First-principles data

Compound	Space group	Method	ρ_calc [g/cm3]	Formation energy ΔEcp relative to the most competing phases [meV/atom]	Crystal binding energy relative to isolated atoms [eV/atom]
Zn₂Sn₂SbAs₃	C2	r²SCAN+rVV10	5.62	14	2.98